Calculated properties

When a random distribution of Cl on the Rh sublattice of Rh (rhodium) (Fm-3m) (2.9 per 100 lattice sites, atoms at rest, averaged over directions) is calculated with LDA + Kubo-Greenwood on PBEsol geometries, the residual resistivity is 11.8 μΩ cm and the residual resistivity per defect concentration is 4.1 μΩ cm per % of sites. We ran LDA + Kubo-Greenwood on PBEsol geometries on amorphous Ru48Si12N40 (a-Ru48Si12N40) (melt-quenched, atoms at rest) (remark: the same calculation in r2SCAN missed its lab check on glasses; some light atoms bonded to each other; quenched so fast that a real film may be bonded otherwise; not fully relaxed; a learned potential made the glass) and found that its residual resistivity is 240 μΩ cm.